compound  case  method  remark  z(B) − z(top atoms of clean surface) [Å]  shortest B–Si distance [Å]  shortest B–Nb distance [Å]  Bader net atomic charge Q(B) [e]
B in-diffusion saddle point for the Si termination of NbSi2(10-12)  1.0 B/nm², most stable subsurface site at depth ≤ 2.15 Å ↔ most stable site at depth 2.15–4.3 Å  rev-vdW-DF2  the saddle leads to a state with a displaced host atom  -1.43  1.94  2.28  -1.51